clean TiN(100) slab, surface Ti atom (bonded to 5 N, and to N of the adsorbate; 0.2 Å above the adsorbate-free surface's top heavy atom) beside the adsorbed product of the step Zr(NMe2)4 → Zr(NMe2)3* + NMe2*, adsorbate coverage of 0.86 per nm² by PBEsol ΔSCF on r²SCAN+rVV10 geometries (remark: its lab check passed, but had no case like this; the program warned about the relaxation's electronic state; its calibration, in a metal, may not carry over; the product may have lower forms) -> E_B(Ti 2p3/2) (E_F = 0, calibrated to one experimental line) 455.16 eV